Computed values

monoclinic PbV₆O₁₁ in C2/m by r2SCAN+U -> net spin moment with SOC 9.99 μB per formula unit
monoclinic KTlSiS₃ in C2/m by r2SCAN+rVV10 shifted to the HSE06 gap -> refractive index at 589 nm in a direction 20° from the a axis 2.27, n (E ∥ b, λ = 589 nm) 2.32, n (λ = 589 nm, E at 53° to c) 2.46
cubic ScV₂Al₂₀ in Fd3̄m by DFT-r2SCAN -> E_f -0.18 eV atom⁻¹
C18H16N4O2S in P1 by r2SCAN+rVV10 -> average C Bader charge 0.30 e, average H Bader charge 0.13 e, average O Bader charge -1.24 e, average N Bader charge -1.30 e, average S Bader charge 0.30 e